DFT results

- tetragonal ordered NaTa0.5Nb0.5O3 in #99: PBE (remark: doubtful) shortest distance from Nb to another atom 1.870 Å
- monoclinic NbKO3 in #12: PBEsol shortest distance from Nb to another atom 1.958 Å
- monoclinic Nb2O5 in #10: r²SCAN shortest distance from Nb to another atom 1.900 Å
- monoclinic NbLiO3 in #15: PBEsol shortest distance from Nb to another atom 1.886 Å
- TiNbN2 in P2/m: r²SCAN shortest distance from Nb to another atom 2.191 Å
- monoclinic NbYO4 in #13, starting from a monoclinic Pc cell: PBE shortest distance from Nb to another atom 1.866 Å
- monoclinic NbAs2 in #12, C2/m starting geometry: PBEsol shortest distance from Nb to another atom 2.648 Å